DFT results

| formula | case | theory | remark | ⁶⁷Zn NMR quadrupolar coupling parameter C_Q [MHz] |
|---|---|---|---|---|
| amorphous ternary oxide containing gallium and zinc in a mole ratio of 1 to 5 | Zn atom (bonded to 4 O; 3.54 Å from the defect) at an O vacancy holding two H (charge +2; as one H on metal and a hydroxyl; the missing O was bonded to 4 Zn; nearest metals Zn at 1.9 Å, Zn at 2.0 Å, Zn at 2.4 Å, Zn at 2.7 Å and Zn at 3.5 Å) | HSE06 on r2SCAN geometries | such values missed their lab check; a learned potential made the glass | 7.7 |
| amorphous ternary oxide containing indium and zinc in a mole ratio of 1 to 5 | Zn atom (bonded to 4 O; 2.47 Å from the defect) at interstitial H (charge +1; as a hydroxyl; nearest metals Zn at 2.3 Å, Zn at 2.4 Å, Zn at 2.5 Å, Zn at 2.6 Å and Zn at 3.1 Å) | HSE06 on r2SCAN geometries | such values missed their lab check; a learned potential made the glass; the sign means little, as η is near 1 | -12.6 |